Q: What does r²SCAN+rVV10 give for Mn2FeBr6 (space group Pnnm)?
A: The enthalpy of formation is -1.01 eV atom⁻¹.

Task: estimate the DFT-r2SCAN result for Hf$_3$Fe$_3$GaGe$_2$ (space group No. 189).
Answer: shear modulus of elasticity 76 GPa and elastic modulus 194 GPa

Task: estimate the DFT-r2SCAN result for Ti$_3$Cr$_2$PdGe$_3$ (space group No. 38).
Answer: volumetric mass density 6.92 g/cm3, formation energy with respect to competing phases 46 meV atom⁻¹, atomisation energy per atom 4.58 eV atom⁻¹ and DOS at the Fermi level 0.69 per eV per atom

Q: What does DFT-r2SCAN give for SrCrSi (space group P4/nmm)?
A: The V/N is 23.2 A^3/atom.

Q: What does r²SCAN+rVV10 give for Te$_2$S$_3$ (space group No. 139)?
A: The volumetric mass density is 4.60 g/cm3, the formation energy with respect to competing phases is 271 meV atom⁻¹, the atomisation energy per atom is 2.58 eV atom⁻¹ and the DOS at the Fermi level is 0.47 per eV per atom.

Q: What does r²SCAN+rVV10 give for BiRh$_3$S$_6$ (space group No. 12)?
A: The volumetric mass density is 6.45 g/cm3, the formation energy with respect to competing phases is 32 meV atom⁻¹, the atomisation energy per atom is 4.41 eV atom⁻¹ and the DOS at the Fermi level is 0.05 per eV per atom.

Q: What does DFT-r2SCAN give for Mn$_3$C (space group No. 62)?
A: The V/N is 10.7 A^3/atom.

Q: What does DFT-r2SCAN give for InNbO$_4$ (space group No. 30)?
A: The magnetization M is 0.00 μB per atom.

Q: What does r²SCAN+DMFT at 600 K with a fixed double counting, paramagnetic give for La$_4$NiTi$_2$N$_7$ (space group No. 71) (double counting: fixed, bands: r2scan, kelvin: 600)?
A: The band gap of the paramagnetic state from DMFT is 0.0 eV, the maximum persistent local magnetic moment along one axis in the paramagnetic state (DMFT) is 0.31 μB and the largest instantaneous local magnetic moment along one axis from DMFT is 1.08 μB.

Task: estimate the PET-MAD, harmonic, on a structure that the potential relaxed and DFT didn't result for NbF (space group No. 12).
Answer: MLIP-predicted lowest ω$_{opt}$(Γ) (< 0 if imaginary) 13 cm^-1, MLIP highest zone-center phonon frequency without the non-analytical correction 567 cm^-1, lowest phonon frequency at cell-doubling wavevectors from a machine-learning potential (negative if imaginary) -35 cm^-1, largest imaginary phonon frequency from a machine-learning potential (given as negative, 0 if none) -35 cm^-1 and highest phonon frequency from a machine-learned interatomic potential 567 cm^-1

Task: estimate the DFT-r2SCAN result for ZrAu$_2$Al$_2$ (space group No. 139).
Answer: V/N 17.6 A^3/atom

Task: estimate the DFT-HSE06 result for Al$_{12}$O$_{17}$ (space group No. 194).
Answer: enthalpy of formation -2.97 eV atom⁻¹